First-principles data

When HfSn3Se8 (space group P-3m1, No. 164) is calculated with rVV10, the heat of formation is -0.51 eV per atom.

We ran MACE-MPA-0 (machine-learned potential) on Ag6Al (space group C2/m, No. 12) and found that its compression modulus is 83 GPa.

When Al2Se2S (space group Cm, No. 8) is calculated with r2SCAN+rVV10, the atomic volume is 21.8 Å³/atom.

When Ca2IrH5 (space group I4mm, No. 107) is calculated with SOGGA (remark: without LO-TO splitting), the ω_max(Γ) is 1977 cm^-1.

When NbPt3 (space group I4/mmm, No. 139) is calculated with WC, the computed electronic band gap is 0.00 eV.

We ran rMS-RPBEl on Hf2WAl3 (space group R-3m, No. 166) and found that its heat of formation is -0.34 eV per atom.

When La2Al2Se (space group C2/m, No. 12) is calculated with WC, the DOS near E_F (about ±0.4 eV) is 0.454 states/eV per atom.

When Ba2CaB2Te2Se4 (space group P-1, No. 2) is calculated with DFT (PBEsol), the density ρ is 4.785 g/cc, the average nearest-neighbour interatomic distance is 2.310 Å, the cell length a is 6.914 Å, the b is 7.074 Å, the lattice parameter c is 7.516 Å and the mean radius of the first coordination shell around the tellurium site is 2.165 Å.

Measurements on TeO2 (P41212) find an optical gap of 3.5 eV. When TeO2 (space group P42/mbc, No. 135) is calculated with optB88-vdW, the computed electronic band gap is 3.52 eV.

When Sn2Pb2S2TeSe (space group Pm) (+2.4% uniaxial strain along [100], other dimensions held) is calculated with rVV10, the wavenumber of the lowest-lying optical phonon at the Brillouin zone centre (negative if imaginary) is 21.64 cm^-1.

We ran rVV10 on YIn2SbTe6 (space group Pm, No. 6) (on the lattice of BiIn2SbTe6) and found that its wavenumber of the lowest-lying optical phonon at the Brillouin zone centre (negative if imaginary) is 20.84 cm^-1.

We ran HSE06 hybrid DFT on LaPdSn2Si (space group I4mm, No. 107) and found that its computed electronic band gap is 0.00 eV.

When VInAsF6 (space group P3, No. 143) is calculated with DFT (PBEsol), the wavenumber of the lowest-lying optical phonon at the Brillouin zone centre (negative if imaginary) is 77.74 cm^-1.

We ran evGW0@r2SCAN on Ba5SrS2Se4 (space group C2/m, No. 12) and found that its computed electronic band gap is 3.47 eV.

We ran rMGGAC on BaCdO2 (space group R-3m) and found that its computed electronic band gap is 2.43 eV.

We ran PBEsol+DMFT on ordered Hf0.5Ti0.5TaGe (space group I4mm, No. 107) and found that its largest persistent d-electron local moment in the paramagnet is 0.082 Bohr magnetons, its largest instantaneous d-shell magnetic moment is 1.618 Bohr magnetons and its quasiparticle mass renormalisation is 1.063.

Experiment gives unstrained AlSb (zincblende, F-43m) a smallest direct gap of 2.22 eV (298 K, electroreflectance). We ran HSE06 hybrid DFT on wurtzite AlSb (+1.5% biaxial strain in the (0001) plane, other dimensions held) and found that its computed minimum direct band gap is 1.414 eV.

We ran r2SCAN meta-GGA on beta′-MoO3 (+2.25% shear strain between [010] and [001]) and found that its shortest Mo–neighbor distance in the first coordination shell is 1.720 Å and its longest Mo bond length in the first coordination shell is 2.286 Å.

When Cd3In2GaAs3S3 (space group Cm, No. 8) is calculated with AM05 (remark: doubtful: the gap is so narrow that the bands may be inverted), the hole effective mass (harmonic mean over directions) is 0.062 m_e.

We ran HSE06 hybrid DFT on BaRh2Sn (space group R-3m, No. 166) and found that its wavenumber of the lowest-lying optical phonon at the Brillouin zone centre (negative if imaginary) is 57.28 cm^-1.

We ran PET-MAD-S 1.6 (machine-learned potential) on Ti2Ge (space group I4/mcm, No. 140) and found that its heat of formation is -0.60 eV per atom.

We ran DFT-LDA on Sr2CaMgO4 (space group Cmmm, No. 65) (remark: doubtful: it includes the strain energy of another functional's geometry) and found that its heat of formation is -2.97 eV per atom.

When CdSnSeTe (space group R-3m, No. 166) is calculated with rVV10+U, the computed electronic band gap is 0.00 eV.

We ran MS0 on BaPbGa2Al2Se8 (space group P422, No. 89) and found that its heat of formation is -1.01 eV per atom.

When BaMgIn2 (space group Fm-3m, No. 225) is calculated with SevenNet-0 (machine-learned potential), the elastic stiffness constant C11 is 38.30 GPa, the elastic stiffness constant C12 is 28.87 GPa and the elastic stiffness constant C44 is -4.06 GPa.

When YCuS2 (space group P3m1) is calculated with PET-OMAD-S (machine-learned potential) (remark: without LO-TO splitting), the ω_max(Γ) is 343 cm^-1.

We ran r2SCAN-L on MoGe (space group P213) and found that its atomic volume is 15.5 Å³/atom.

We ran PET-MAD-S 1.6 (machine-learned potential) on Hf2CoN (space group Cmcm, No. 63) (-2.4% uniaxial strain along [010]) and found that its total energy per atom referenced to zero strain is 6.663 meV atom⁻¹ and its uniaxial stress σ (positive in tension) is -6.509 GPa.

We ran BEEF-vdW on Ti6ZnAl (space group Pm-3, No. 200) and found that its heat of formation is -0.17 eV per atom.

When ordered Hg0.5Zn0.5SiP2 (space group I-4, No. 82) is calculated with DFT (PBEsol), the compression modulus is 89 GPa.

When SrCaZnGa (space group F-43m, No. 216) is calculated with HSEsol (remark: without LO-TO splitting), the ω_max(Γ) is 166 cm^-1.

We ran r2SCANh on Pb2CdSn2S5 (space group R-3m, No. 166) and found that its atomic volume is 24.4 Å³/atom.